Calculated properties

free-standing 4-cation-layer (0001) slab of hexagonal P-3m1 La2O3, indexed on a 3.9 × 3.9 × 6.1 Å cell, 2×2 cell, with 3 × (O replaced by NH) on each face per 53 Å² cell
functional: r2SCAN+rVV10
remark: not checked against measurements
effective coordination number (ECN) in cation layer 1 from the surface, top and bottom averaged: 4.8
effective coordination number (ECN) in cation layer 2 from the surface, top and bottom averaged: 5.9

freestanding (0001)-oriented film of wurtzite ZnO (P63mc, 6 cation layers thick), 2×2 cell, with 4 × (F⁻ added on the positive face and H⁺ added on the negative face) per 36 Å² cell
functional: r2SCAN+rVV10
remark: not checked against measurements; the relaxation didn't fully converge; without spin, though a triplet is lower in r2SCAN+rVV10
effective CN in cation plane 1, counted from the surface toward which the polarization points: 6.0
effective CN in cation plane 2, counted from the surface toward which the polarization points: 3.9
effective CN in cation plane 3, counted from the surface toward which the polarization points: 4.0
effective CN in cation plane 4, counted from the surface toward which the polarization points: 4.0
effective CN in cation plane 5, counted from the surface toward which the polarization points: 4.0
effective CN in cation plane 6, counted from the surface toward which the polarization points: 3.1